First-principles data

HSE06 ΔSCF on r2SCAN geometries run on wurtzite ZnO, Ru_Zn, charge +2, atom: O with 1 Ru at 1.89 Å and 3 Zn at 2.05 to 2.11 Å, 1.9 Å from the defect (remark: such values missed their lab check) finished: binding-energy shift of the O 1s photoemission peak from its position in the defect-free material = 1.72 eV
PBEsol ΔSCF on r2SCAN geometries run on magnesium oxide MgO in #225, Vac_Mg-F_O, charge -1, atom: O with 5 Mg at 1.98 to 2.05 Å, 2.2 Å from the defect (remark: such values missed their lab check) finished: binding-energy shift of the O 1s photoemission peak from its position in the defect-free material = -1.11 eV
LAK ΔSCF on r2SCAN geometries run on low-density a-InGaZnO4 model with ρ = 5.53 g·cm⁻³, O atom (of a hydroxyl; neighbours In at 2.19 Å (which has 6 O), In at 2.20 Å (6 O), Zn at 2.27 Å (4 O); H at 0.981 Å; 0.98 Å from the defect) at interstitial H (charge +1; as a hydroxyl; nearest metals In at 2.6 Å, In at 2.6 Å, Zn at 2.8 Å, Ga at 3.0 Å and Ga at 3.0 Å) (remark: a learned potential made the glass; without the cell's charged background, about 0.2 eV higher per unit of positive charge) finished: EB(O 1s) − ⟨EB(O 1s, defect-free film)⟩ = 1.92 eV
r2SCAN ΔSCF run on In-Ga-Zn oxide (amorphous, 2:2:1 metal atomic ratio), O atom (neighbours Ga at 1.84 Å (which has 4 O), In at 2.20 Å (6 O), In at 2.32 Å (6 O), In at 2.40 Å (5 O)), defect-free, quenched sample 3 (remark: not checked against measurements; a learned potential made the glass) finished: EB(O 1s) − ⟨EB(O 1s, defect-free film)⟩ = 0.15 eV
HSE06 ΔSCF on r2SCAN geometries run on In-Ga-Zn oxide (amorphous, 2:1:3 metal atomic ratio), O atom (neighbours Zn at 2.10 Å (which has 5 O), In at 2.20 Å (5 O), In at 2.27 Å (5 O), In at 2.33 Å (6 O); 2.66 Å from the defect) at an O vacancy (charge +2; the missing O was bonded to 2 In and 2 Zn; nearest metals Zn at 2.5 Å, Zn at 2.5 Å, In at 2.5 Å, In at 3.0 Å and Zn at 3.1 Å) (remark: not checked against measurements; a learned potential made the glass; without the cell's charged background, about 0.2 eV higher per unit of positive charge) finished: EB(O 1s) − ⟨EB(O 1s, defect-free film)⟩ = 0.02 eV
r2SCAN ΔSCF run on monoclinic HfO2 in P21/c, interstitial B, charge +3, atom: O with 1 B at 1.43 Å and 3 Hf at 2.18 to 2.32 Å, 1.4 Å from the defect (remark: such values missed their lab check) finished: oxygen 1s core-electron binding energy minus its value at the same site in the defect-free lattice = 2.26 eV, O 1s core-level shift with respect to the site-averaged pristine bulk value = 2.02 eV, initial-state term of ΔEB(O 1s) (defective minus perfect crystal, same site) = 1.79 eV, screening contribution to the O 1s binding-energy shift with respect to the corresponding site in the pristine crystal = 0.47 eV
r2SCAN ΔSCF run on bixbyite In2O3 in #206, H_i-Al_In, charge +1, on the In site with 6 O at 2.18 Å, atom: O with 1 H at 0.98 Å, 1 Al at 2.05 Å, 3 In at 2.29 to 2.62 Å and 1 O at 2.59 Å, 1.0 Å from the defect (remark: such values missed their lab check) finished: binding-energy shift of the O 1s photoemission peak from its position in the defect-free material = 2.20 eV, initial-state component of the oxygen 1s XPS chemical shift, referenced to the defect-free host = 1.38 eV, final-state contribution to the O 1s core-level shift relative to the perfect crystal = 0.82 eV
r2SCAN ΔSCF on HSE06 geometries run on a-HfO2 on a-SiO2, O atom (bonded to 3 Hf at 2.05 to 2.29 Å; 2.8 Å from the defect's centre; 1.7 Å into the amorphous HfO2 from the interface) at Ti on Hf's site (charge -3; spin moment 1 μB; at the interface) in a stack (remark: atoms' shifts narrowly missed their lab check; one small model of the interface; the mean of any spin-split line; includes a wider rearrangement of the stack; atoms move off their sites) finished: ΔBE (O 1s, same atom, with defect minus without) = -2.02 eV
r2SCAN ΔSCF on HSE06 geometries run on a-Al2O3 on a-InGaZnO4, O atom (bonded to 3 Al at 1.80 to 1.98 Å; 4.7 Å from the defect's centre; 1.2 Å into the amorphous Al2O3 from the interface) at an O vacancy (charge +2; 2.0 Å into the amorphous Al2O3 from the interface) in a stack (remark: atoms' shifts narrowly missed their lab check; one small model of the interface; includes a wider rearrangement of the stack; not converged with the cell's size) finished: ΔBE (O 1s, same atom, with defect minus without) = 1.29 eV
HSE06 ΔSCF run on Si(001)–SiO2 interface, O atom (bonded to 2 Si at 1.62 to 1.65 Å with an angle of 137°; 2.0 Å from the defect's centre; 1.9 Å into the amorphous SiO2 from the interface) at a Si dangling bond (backed by three O) with added F (charge 0; 2.9 Å into the amorphous SiO2 from the interface) in a stack (remark: atoms' shifts narrowly missed their lab check; one small model of the interface) finished: ΔBE (O 1s, same atom, with defect minus without) = 0.40 eV
LAK ΔSCF on r2SCAN geometries run on amorphous Ga-Zn oxide (Ga:Zn = 5:1), O atom (neighbours Ga at 1.87 Å (which has 4 O), Ga at 1.91 Å (4 O), Ga at 1.93 Å (4 O); 1.81 Å from the defect) at an O vacancy (charge +2; the missing O was bonded to 2 Ga and 2 Zn; nearest metals Ga at 2.2 Å, Ga at 2.4 Å, Zn at 2.5 Å, Zn at 2.7 Å and Ga at 3.0 Å) (remark: not checked against measurements; a learned potential made the glass; includes a lasting rearrangement of the glass; without the cell's charged background, about 0.2 eV higher per unit of positive charge) finished: EB(O 1s) − ⟨EB(O 1s, defect-free film)⟩ = 1.68 eV
HSE06 ΔSCF on r2SCAN+rVV10 geometries run on amorphous SiO2 surface with OH at an areal density of 4.1 nm⁻², O atom (in a molecule with no bond to the surface; bonded to C; accepting 2 H bonds from O) of intact adsorbed MeCHO, coverage 0.69 per nm² (remark: not checked against measurements; one small patch, and a learned potential made the glass; the surface is metastable, as it has a lower form; at best metastable, as a reacted form is lower; less sure, as electrons probably drifted into a level that the hole pulls down) finished: core-level O 1s binding-energy shift (relative to O bonded to C in gaseous MeCHO) = 0.59 eV
r2SCAN ΔSCF run on zincblende GaAs in #216, H_i-O_As, charge 0, atom: O with 3 Ga at 1.99 Å, part of the defect (remark: such values missed their lab check; one k-point can split like atoms by about 0.3 eV) finished: O 1s core-level binding energy shift relative to substitutional O on the As site in charge state +1 = -0.48 eV, O 1s initial-state CLS vs. O_As (q = +1) = -0.58 eV, final-state relaxation contribution to the O 1s BE shift (reference: O on the As sublattice at charge +1) = 0.10 eV
r2SCAN ΔSCF run on amorphous In-Ga-Zn oxide (In:Ga:Zn = 1:1:2), O atom (neighbours Ga at 1.84 Å (which has 4 O), Ga at 1.89 Å (5 O), Zn at 1.92 Å (5 O)), defect-free, quenched sample 2 (remark: not checked against measurements; a learned potential made the glass) finished: EB(O 1s) − ⟨EB(O 1s, defect-free film)⟩ = 0.06 eV
r2SCAN ΔSCF on HSE06 geometries run on SiO2 on Si0.75Ge0.25(001) pseudomorphic to Si, O atom (bonded to 2 Si at 1.61 to 1.62 Å with an angle of 157°; 4.7 Å into the amorphous SiO2 from the interface) in a stack (remark: atoms' shifts narrowly missed their lab check; one small model of the interface; the alloy is an ordered stand-in) finished: O 1s binding energy shift relative to the average inside the amorphous SiO2 = 0.15 eV
r2SCAN ΔSCF on r2SCAN+rVV10 geometries run on pristine p(2×2)-reconstructed Si(100) with buckled dimers, O atom (bonded to C, and to Si of the surface) of intact adsorbed acetic acid, coverage 0.85 per nm² (remark: not checked against measurements) finished: O 1s BE shift (reference: O attached to C in AcOH vapor) = -2.06 eV, O 1s BE shift, initial-state part (reference: O bonded to C in gas-phase AcOH) = 0.90 eV, O 1s BE shift due to final-state effects, referenced to O bound to C in AcOH vapor = -2.96 eV
LAK ΔSCF on r2SCAN geometries run on orthorhombic Hf0.5Zr0.5O2 capacitor with TiN(111) electrodes and an excess of 5.6 oxygen atoms per nm², added O atom (bonded to 6 Ti at 2.12 to 2.25 Å; 1.1 Å into the electrode from the electrode's outer plane that the polarization points towards) at O on N's site (1.1 Å into the electrode from the electrode's outer plane that the polarization points towards) in a stack (remark: atoms' shifts narrowly missed their lab check; one small model of the interface; the oxide has a head-to-head domain wall; the shift's zero is unsure by a few tenths of an eV; includes this model's interface dipole) finished: core-level O 1s binding-energy shift (relative to the mean line 3 to 5.5 Å from the metal in the orthorhombic Hf0.5Zr0.5O2 without the defect) = 0.25 eV
LAK ΔSCF on r2SCAN geometries run on In-Ga-Zn oxide (amorphous, 1:3:2 metal atomic ratio), O atom (neighbours Ga at 1.88 Å (which has 4 O), Ga at 1.93 Å (5 O), Zn at 1.93 Å (4 O)), defect-free, quenched sample 1 (remark: not checked against measurements; a learned potential made the glass) finished: EB(O 1s) − ⟨EB(O 1s, defect-free film)⟩ = 0.45 eV
LAK ΔSCF on r2SCAN geometries run on amorphous In-Ga-Zn oxide (In:Ga:Zn = 3:1:2), O atom (neighbours Zn at 1.93 Å (which has 3 O), In at 2.03 Å (5 O), In at 2.06 Å (5 O); 2.8 Å from the defect) at interstitial H (charge -1; as H on metal; nearest metals Zn at 1.6 Å, Zn at 1.7 Å, Ga at 3.1 Å, In at 3.3 Å and In at 3.3 Å) (remark: not checked against measurements; a learned potential made the glass; usually not the lowest form at this charge; without the cell's charged background, about 0.2 eV higher per unit of positive charge) finished: EB(O 1s) − ⟨EB(O 1s, defect-free film)⟩ = -0.41 eV
HSE06 ΔSCF run on model 2 of the amorphous SiO2/amorphous InGaZnO4 heterostructure, O atom (bonded to 1 Ga at 1.96 Å, 2 Zn at 1.98 to 2.12 Å and 1 In at 2.09 Å; 2.9 Å from the defect's centre; 2.8 Å into the amorphous InGaZnO4 from the interface) at an O vacancy with added 2 F (charge 0; 2.0 Å into the amorphous InGaZnO4 from the interface) in a stack (remark: atoms' shifts narrowly missed their lab check; one small model of the interface) finished: EB − ⟨EB⟩ for O 1s (average taken inside the amorphous InGaZnO4 without the defect) = -0.40 eV